Compound  Symmetry  System  measured  Theory  Computed minimum direct band gap [eV]
zinc-blende ZnS  F-43m  -2.4% uniaxial strain along [110], other dimensions held  unstrained ZnS (sphalerite, F-43m): band gap 3.6 eV (at Γ)  GW (G₀W₀@PBE)  3.136